First-principles data

Q: What does DFT (PBEsol) give for a (11-20)-oriented surface of Zr3N2 (zirconium nitride) in R3m (8.0 Å slab)?
A: The density of states within about 0.2 eV of the Fermi level is 0.793 states/eV per atom.

Task: estimate the DFT (PBEsol) result for a (10-10)-oriented surface of La-In-Sn compound La6InSn2 in P-62m (22.6 Å slab).
Answer: density of states within about 0.2 eV of the Fermi level 1.454 states/eV per atom

Q: What does hybrid DFT (HSE06) give for the Ti-Ru compound Ti4Ru in R-3m?
A: The density of states within about 0.2 eV of the Fermi level is 0.500 states/eV per atom.

Task: estimate the DFT (PBEsol) result for a (100)-oriented surface of Y2Ge5 (yttrium germanide) in Pmmn (3.9 Å slab).
Answer: density of states within about 0.2 eV of the Fermi level 0.338 states/eV per atom

Task: estimate the hybrid DFT (HSE06) result for the (11-20) surface of Ca2Mg2Cu in R-3m (7.8 Å film).
Answer: density of states within about 0.2 eV of the Fermi level 0.689 states/eV per atom

Q: What does DFT (PBEsol) give for the Ti-Ru-Pd compound Ti4RuPd in P4/mmm?
A: The density of states within about 0.2 eV of the Fermi level is 0.673 states/eV per atom, the shear modulus (Hill average) is 81.96 GPa, the Young's modulus (Hill average) is 211.3 GPa, the elastic constant C11 is 291.1 GPa, the elastic constant C12 is 104.7 GPa and the elastic constant C13 is 123.8 GPa.

Q: What does vdW-DF-cx give for a (101) film of Ag2Cu3 (about 8 Å thick, with Ti for the outermost Ag)?
A: The density of states within about 0.2 eV of the Fermi level is 0.650 states/eV per atom, the spin polarisation near the Fermi level is 12.60 % and the largest spin moment on one atom is 0.717 μB.

Q: What does hybrid DFT (HSE06) give for the (11-20) surface of V4ZnGeC2 in P-6m2 (4.4 Å film)?
A: The density of states within about 0.2 eV of the Fermi level is 0.348 states/eV per atom.

Task: estimate the DFT (PBEsol) result for the (110) surface of VRuCoGa in P4mm (4.2 Å film).
Answer: density of states within about 0.2 eV of the Fermi level 0.979 states/eV per atom and largest spin moment on one atom 0.000 μB

Q: What does TM give for Ru2IrSi3 in P4/mmm?
A: The density of states within about 0.2 eV of the Fermi level is 0.487 states/eV per atom.

Q: What does hybrid DFT (HSE06) give for the (10-10) surface of Mg6PtGa2 in P-62m (13.4 Å film) (remark: doubtful)?
A: The density of states within about 0.2 eV of the Fermi level is 0.290 states/eV per atom.

Q: What does DFT (PBEsol) give for the (001) surface of Pd8CuGe2 in Immm (5.7 Å film)?
A: The density of states within about 0.2 eV of the Fermi level is 0.952 states/eV per atom.

Task: estimate the DFT (r2SCAN) result for the Rh-Cu compound Rh4Cu in I4/m.
Answer: density of states within about 0.2 eV of the Fermi level 1.117 states/eV per atom

Task: estimate the DFT (PBEsol) result for a (001)-oriented surface of Ag-Cu compound AgCu4 in P4/nmm (17.1 Å slab).
Answer: density of states within about 0.2 eV of the Fermi level 0.301 states/eV per atom

Q: What does hybrid DFT (HSE06) give for the (001) surface of Sn4S5 in I4/m (5.5 Å film)?
A: The density of states within about 0.2 eV of the Fermi level is 0.309 states/eV per atom.

Task: estimate the DFT (r2SCAN) result for the Bi5La6Sb(010) surface in C2/m (6.9 Å slab) (remark: doubtful).
Answer: density of states within about 0.2 eV of the Fermi level 0.447 states/eV per atom